When the recoil ejection of H from the surface of α-cristobalite SiO2(101) with 4.9 Si-CH3 per nm² (kick along the outward normal to the H atom, which has 1 H-C bond to the surface and is outermost, 1.63 nm² cell at 0 K, one trajectory after a recoil of 5.198 eV) is calculated with r2SCAN molecular dynamics, the height gained by the hydrogen atom after 1.79 fs is 0.53 angstrom, the height gained by the hydrogen atom after 4.1 fs is 1.04 angstrom, the height gained by the hydrogen atom after 7.65 fs is 1.50 angstrom, the height gained by the hydrogen atom after 16.76 fs is 2.01 angstrom and the height gained by the hydrogen atom after 32.46 fs is 2.53 angstrom.

When the recoil ejection of H from the surface of Si(111), with one OH on each top Si atom (kick along the outward normal to the H atom, which has 1 H-O bond to the surface and lies 0.01 Å below the highest atom, 1.15 nm² cell at 0 K, one trajectory after a recoil of 5.394 eV) is calculated with r2SCAN molecular dynamics, the height gained by the hydrogen atom after 1.76 fs is 0.53 angstrom, the height gained by the hydrogen atom after 4.14 fs is 1.02 angstrom, the height gained by the hydrogen atom after 9.08 fs is 1.50 angstrom and the height gained by the hydrogen atom after 16.5 fs is 2.02 angstrom.

When the recoil ejection of H from the surface of β-Si3N4(0001) with 6.0 F and 6.0 NH per nm² (kick along the outward normal to the H atom, which has 1 H-N bond to the surface and lies 0.45 Å below the highest atom, 1.50 nm² cell at 0 K, one trajectory after a recoil of 5.455 eV) is calculated with r2SCAN molecular dynamics, the height gained by the hydrogen atom after 1.8 fs is 0.53 angstrom, the height gained by the hydrogen atom after 4.46 fs is 1.03 angstrom, the height gained by the hydrogen atom after 10.15 fs is 1.56 angstrom, the height gained by the hydrogen atom after 16.85 fs is 2.01 angstrom, the height gained by the hydrogen atom after 24.91 fs is 2.53 angstrom and the height gained by the hydrogen atom after 33.11 fs is 3.07 angstrom.